formula & symmetry & theory & N(E) within ~0.2 eV of E_F [states/eV per atom] \\
\hline
TlSrWNbO₆ & F4̄3m & PBEsol & 0.247 \\